L12 NiFe3; DFT-PBEsol; density of electronic states g(E) within roughly 0.4 eV on either side of the Fermi level: 1.424 states/eV per atom; spin polarization ratio near the Fermi energy: 11.51 %; maximum local spin moment: 1.859 μB; direction-averaged ωp: 5.928 eV; (ρλ)_avg over directions: 5.473 10⁻¹⁶ Ω m²
MnTe (P63/mmc); DFT-PBE (remark: not the ground state); density of electronic states g(E) within roughly 0.4 eV on either side of the Fermi level: 0.785 states/eV per atom; spin polarization ratio near the Fermi energy: -18.95 %; maximum local spin moment: 3.654 μB; vs measured: ordered moment 5 μB (NiAs type, for Mn)
Al2CuNi (Cm), Fe_{Cu} defect, 16.7% Fe substitution; DFT-PBE; density of electronic states g(E) within roughly 0.4 eV on either side of the Fermi level: 0.338 states/eV per atom; spin polarization ratio near the Fermi energy: -10.78 %; total spin magnetic moment of the cell: 0.970 μB; maximum local spin moment: 1.034 μB
ReO3 (R-3m); DFT (LDA); density of electronic states g(E) within roughly 0.4 eV on either side of the Fermi level: 0.215 states/eV per atom
ReWO6 (Pmma); revPBE; density of electronic states g(E) within roughly 0.4 eV on either side of the Fermi level: 0.132 states/eV per atom
AlB2-type VB2 (P6/mmm), Mn substituting for V, 1 in 8; PBE+rVV10L; density of electronic states g(E) within roughly 0.4 eV on either side of the Fermi level: 0.445 states/eV per atom; spin polarization ratio near the Fermi energy: 7.00 %; total spin magnetic moment of the cell: 1.995 μB; maximum local spin moment: 1.965 μB
ordered Hf0.6Zr0.4C (R-3m), P_{C} defect (next to 6 Zr), 20% P substitution; r²SCAN+SOC; density of electronic states g(E) within roughly 0.4 eV on either side of the Fermi level: 0.157 states/eV per atom
W5TaN6 (P3m1), O_{N} defect (site 1 of 6), 16.7% O substitution; DFT-r2SCAN; density of electronic states g(E) within roughly 0.4 eV on either side of the Fermi level: 0.654 states/eV per atom
Pt2Ge (P31m), Al substituting for Ge (site 2 of 2), 1 in 9; WC; density of electronic states g(E) within roughly 0.4 eV on either side of the Fermi level: 0.277 states/eV per atom
Al3Co3Ti2 (P-4m2); DFT-PBE; density of electronic states g(E) within roughly 0.4 eV on either side of the Fermi level: 0.985 states/eV per atom
ThCu2H2 (P6/mmm), neutral H vacancy, 30-atom cell; DFT (LDA); density of electronic states g(E) within roughly 0.4 eV on either side of the Fermi level: 0.489 states/eV per atom
ordered In0.5Ga0.5Te (Pm), V_{In}^{0} defect (site 3 of 3), 24-atom host supercell; DFT-PBEsol; density of electronic states g(E) within roughly 0.4 eV on either side of the Fermi level: 0.360 states/eV per atom